First-principles data

cubic W [Im-3m, #229], Ni on W's site at the top of the slip by 1/2[11-1] on (112) by RPBE on r²SCAN geometries (remark: not checked against measurements) → segregation energy at the site closest to the fault plane (negative = bound) -1.060 eV
SiC [P63mc], Ga on Si's site at the quadruple Shockley stacking fault (4,4) on (0001), 4H polytype, Zhdanov numbers counted towards the Si face, charge -1 by PBEsol on rescaled r²SCAN geometries (VASP) (remark: not checked against measurements; uncertain by about 0.01 eV from the potential step across the fault) → segregation energy (on the site nearest the fault plane, negative if bound, from the bulk's hexagonal site, from the side of the polar fault on which the guest's energy is lower) 0.129 eV